Crystal	Space group	Method	Result	experiment
YNiC2	Amm2	r2SCAN	longitudinal speed of sound 7.21 km/s	-
Er3Al5O12	Ia-3d	LDA	longitudinal speed of sound 7.30 km/s; transverse speed of sound 4.16 km/s; Debye temperature 633 K	Debye temperature = 630 K